First-principles data

clean Si(111)-2×2 with adatoms, band of the antisymmetric P-H stretch of PH2 bonded to Si (one mode per cell) at the reacting site after the step PH3(g) → PH2* + H* (at an adatom and the nearest rest atom (bare Si and bare Si)), 1.5 nm² per periodic cell | PBEsol (remark: the product may have lower forms) | harmonic wavenumber 2286 cm^-1
(101)-oriented alpha-cristobalite SiO₂ with 4.9 Q3 Si-OH surface sites per nm², band of the rock of CH3 bonded to C (mixed with the skeletal bend at C bonded to three C and N; the 4th highest in wavenumber of 4 such; one mode per cell) at the reacting site after the step O-H* + Mo(NtBu)2(NMe2)2 → O-Mo(NtBu)2(NMe2)* + HNMe2, 1.6 nm² per periodic cell | PBEsol (remark: such values missed their lab check in r2SCAN+rVV10; the product may have lower forms; less sure, as it couples to atoms that were held) | harmonic wavenumber 553 cm^-1